Computed values

Crystal & System & Method & Result \\
\hline
gaseous ReOF4 & name: tetrafluorooxorhenium & ωB97M-V//ωB97X-D3(BJ) & Re-centred 5d character of the orbital holding the additional electron in the structurally relaxed anion 75 %; F-centred 2p character of the orbital holding the additional electron in the structurally relaxed anion 22 %; rms radius of the anion orbital holding the extra electron after geometry relaxation 1.3 Å \\
gaseous ReI2 & name: rhenium diiodide & ωB97M-V//ωB97X-D3(BJ) & Re-centred 5d character of the orbital holding the additional electron in the structurally relaxed anion 53 %; Re-centred 6s character of the orbital holding the additional electron in the structurally relaxed anion 45 %; rms radius of the anion orbital holding the extra electron after geometry relaxation 1.7 Å \\
gaseous ReO2(NH2) & name: amidodioxorhenium & ωB97M-V//ωB97X-D3(BJ) & Re-centred 5d character of the orbital holding the additional electron in the structurally relaxed anion 71 %; O-centred 2p character of the orbital holding the additional electron in the structurally relaxed anion 16 %; Re-centred 6s character of the orbital holding the additional electron in the structurally relaxed anion 6 %; weight of the relaxed anion's excess-electron orbital outside the span of the occupied free-atom shells 4 %; rms radius of the anion orbital holding the extra electron after geometry relaxation 1.4 Å \\
gaseous ReBr5 & name: rhenium pentabromide & ωB97M-V//ωB97X-D3(BJ) & Re-centred 5d character of the orbital holding the additional electron in the structurally relaxed anion 55 %; Br-centred 4p character of the orbital holding the additional electron in the structurally relaxed anion 44 %; rms radius of the anion orbital holding the extra electron after geometry relaxation 2.0 Å \\